Computed values

With LDA, we obtain for a S_Te center in a sheet of Zr3Se4Te2 (16.7% S) an electron affinity of 5.30 eV. With WC, we obtain for Pb2CdSe2Te (10-10) (P-3m1) (11.1 Å film) an electron affinity of 4.22 eV.